{"formula": "bare Mo(110)", "case": "MoO2Cl2 adsorbed on a full inhibitor layer of 2,2,6,6-tetramethyl-3,5-heptanedione (enol) (bound by Hthd → C11H19O2* + ½ H2; 1.3 per nm²), less one molecule per cell,, 1.54 nm² cell", "xc": "transition-state theory on r2SCAN+rVV10", "remark": "not checked against measurements; with estimated vibrations", "activation energy for molecular desorption from the Arrhenius equation at 400 °C [eV]": 4.85, "log10(A_des / s⁻¹) for molecular desorption at 400 °C": 18.2, "log10(k_des/s⁻¹) for molecular desorption at 250 °C": -28.5, "log10(k_des/s⁻¹) for molecular desorption at 400 °C": -18.1, "log10(k_des/s⁻¹) for molecular desorption at 550 °C": -11.5}
{"formula": "Ru2Al3", "sg": "I4/mmm", "case": "Os2Al3-type structure, in tension along [001], other stresses relaxed", "xc": "DFT (PBEsol)", "true axial stress σ_t under 1% tensile strain [GPa]": 2.17, "true axial stress σ_t under 2.5% tensile strain [GPa]": 4.99, "true axial stress σ_t under 5% tensile strain [GPa]": 8.59, "true axial stress σ_t under 7.5% tensile strain [GPa]": 11.2, "true axial stress σ_t under 10% tensile strain [GPa]": 13.2, "true axial stress σ_t under 12.5% tensile strain [GPa]": 14.7}
{"formula": "indium gallium zinc oxide", "sg": "P2/m, no. 10", "case": "Zn(Ga)-N(O) pair, Ga and Zn ordered in rows, charge +3, C1 symmetry, atom: the defect's N, with 2 O and 1 In as neighbours", "xc": "DFT (r2SCAN)", "Einstein frequency along the stiffest axis (all other atoms fixed) [1/cm]": 902, "Einstein-oscillator wavenumber ν̃_E for one atom vibrating along its second-stiffest axis in an otherwise rigid lattice [1/cm]": 727, "lowest principal Einstein frequency of the atom with the rest of the lattice held fixed [1/cm]": 341}
{"formula": "S substituting for Si at the coincidence interface of tetragonal MoSi2(110) with Ti(0001)", "case": "substituting on the most compressed Si site, one solute atom per 0.71 nm², matched at 4:9 surface cells, rotated by 0.1°, Ti strained by 2.8% and 2.5%", "xc": "DFT (r2SCAN)", "remark": "not checked against measurements; an idealized interface, with no sites tried inside the Ti; a lower structure may exist; a lower, rearranged form isn't counted", "segregation energy E_seg (zero: solute substituting in bulk MoSi2, negative: bound) [eV]": -1.79}
{"formula": "gas-phase electron-impact dissociative ionization CClI3 + e⁻ → I⁺ + CClI2 + 2e⁻", "xc": "ωB97M-V//ωB97X-D3(BJ)", "reaction threshold energy from thermochemistry at 0 K [eV]": 11.87}
{"formula": "BBB on Si-terminated NbSi2(10-12)", "xc": "r2SCAN+rVV10//rev-vdW-DF2", "remark": "the same calculation in rev-vdW-DF2 missed its lab check; the surface itself rearranges", "ΔE_form (ref. BH3(g) and H2(g)) [eV]": -2.67}
{"formula": "gaseous Sn(OMe)2⁻", "case": "doublet, anion of: dimethoxotin", "xc": "ωB97X-D3(BJ)", "Hirshfeld charge of the tin atom [e]": -0.10, "net Hirshfeld charge per methoxo group [e]": -0.45, "integrated spin density on the Sn atom (Hirshfeld partitioning)": 0.87, "Hirshfeld spin population on each methoxy ligand": 0.07}
{"formula": "Ru(0001) with one hcp-bound O atom per four top-layer Ru atoms (2×2 periodicity)", "case": "surface Ru atom (bonded to H and 9 Ru, and to C of the adsorbate; 1.0 Å below the adsorbate-free surface's top heavy atom) beside the adsorbed product of the step Ru(dmbd)(CO)3 → C9H9O3Ru* + H* (Ru(dmbd)(CO)3 dissociates at a C-H bond of one of the diene's methyls; dmbd = 2,3-dimethylbutadiene), surface coverage 0.99 nm⁻²", "xc": "r2SCAN ΔSCF on r2SCAN+rVV10 geometries", "remark": "its lab check passed, but had no case like this; the product may have lower forms", "binding energy of the Ru 3d5/2 photoemission line (zero at the Fermi level, calibrated using one measured line) [eV]": 279.63, "ΔBE(Ru 3d5/2) vs. the substrate peak [eV]": -0.37, "initial-state contribution to the Ru 3d5/2 core-level shift relative to the substrate peak [eV]": -0.34, "final-state relaxation term in BE(Ru 3d5/2) − BE(substrate Ru 3d5/2) [eV]": -0.03}